Task: estimate the DFT (PBEsol) result for SiC (P42/mnm).
Answer: lowest optical phonon at the zone centre (negative if imaginary) 139.6 cm⁻¹

Task: estimate the HSE06 hybrid DFT result for tin indium oxide (Sn3InO) (Pm-3m) ((001) plane strained biaxially by +2%).
Answer: lowest optical phonon at the zone centre (negative if imaginary) -228.8 cm⁻¹

Q: What does r2SCAN meta-GGA give for beryllium silver vanadium oxide (BeAgVO4) (I-4)?
A: The lowest optical phonon at the zone centre (negative if imaginary) is 73.50 cm⁻¹, the mean lattice thermal conductivity at 300 K is 3.674 W/(m K), the lattice thermal conductivity across the c axis at 300 K is 4.126 W/(m K), the lattice thermal conductivity along the c axis at 300 K is 2.769 W/(m K) and the mean lattice thermal conductivity at 300 K with a single isotope of each element is 3.679 W/(m K).

Q: What does MACE-MPA-0 (machine-learned potential) give for TiCo2In (Fm-3m)?
A: The lowest optical phonon at the zone centre (negative if imaginary) is 196.7 cm⁻¹.

Q: What does DFT (PBEsol) give for Ba2SrSc intermetallic (Pmmm)?
A: The lowest optical phonon at the zone centre (negative if imaginary) is 27.00 cm⁻¹.

Task: estimate the r2SCAN+D3(BJ) result for γ-InSe (R3m).
Answer: lowest optical phonon at the zone centre (negative if imaginary) 40.49 cm⁻¹, mean lattice thermal conductivity at 300 K 8.778 W/(m K), lattice thermal conductivity across the c axis at 300 K 12.36 W/(m K), lattice thermal conductivity along the c axis at 300 K 1.607 W/(m K) and mean lattice thermal conductivity at 300 K with a single isotope of each element 8.960 W/(m K)
Measurements on it find a thermal conductivity of 0.76 W/(m K) (γ, along c) and a thermal conductivity of 8.5 W/(m K) (γ, in the basal plane).

Task: estimate the PET-OMat-S (machine-learned potential) result for zirconium ruthenium telluride (ZrRuTe) (F-43m) (uniaxial [111] strain of +1.6%).
Answer: lowest optical phonon at the zone centre (negative if imaginary) 168.6 cm⁻¹

Q: What does r2SCAN+D4 give for Al4AsSb3 (Pmm2)?
A: The lowest optical phonon at the zone centre (negative if imaginary) is 65.71 cm⁻¹.

Task: estimate the r2SCAN meta-GGA result for ZrGe2N4 (R3m).
Answer: lowest optical phonon at the zone centre (negative if imaginary) 88.89 cm⁻¹, mean lattice thermal conductivity at 300 K 3.056 W/(m K), lattice thermal conductivity across the c axis at 300 K 3.165 W/(m K), lattice thermal conductivity along the c axis at 300 K 2.839 W/(m K) and mean lattice thermal conductivity at 300 K with a single isotope of each element 3.070 W/(m K)

Q: What does DFT (PBEsol) give for B7P4Sb3 (R3m)?
A: The lowest optical phonon at the zone centre (negative if imaginary) is 62.49 cm⁻¹.

Task: estimate the r2SCAN meta-GGA result for Ba3CaSe4 (P4/mmm) (-3% uniaxial strain along [110]).
Answer: lowest optical phonon at the zone centre (negative if imaginary) 35.41 cm⁻¹, mean electronic relative permittivity 4.898 and long-wavelength refractive index (mean over directions) 2.213

Task: estimate the r2SCAN meta-GGA result for vacancy-ordered double perovskite cesium platinum iodide.
Answer: lowest optical phonon at the zone centre (negative if imaginary) 25.81 cm⁻¹, mean lattice thermal conductivity at 300 K 0.244 W/(m K) and mean lattice thermal conductivity at 300 K with a single isotope of each element 0.244 W/(m K)

Task: estimate the PET-MAD-S 1.6 (machine-learned potential) result for strontium lead phosphide (SrPbP) (P4/nmm).
Answer: lowest optical phonon at the zone centre (negative if imaginary) 27.99 cm⁻¹

Task: estimate the r2SCAN meta-GGA result for In4AlSb3P2 (Cm) ((001) plane strained biaxially by +0.5%).
Answer: lowest optical phonon at the zone centre (negative if imaginary) 41.13 cm⁻¹

Task: estimate the r2SCAN meta-GGA result for Sr2Cu2In intermetallic (Immm).
Answer: lowest optical phonon at the zone centre (negative if imaginary) 91.87 cm⁻¹

Q: What does r2SCAN meta-GGA give for hafnium gallium carbide (Hf2GaC) (P63/mmc)?
A: The lowest optical phonon at the zone centre (negative if imaginary) is 53.61 cm⁻¹.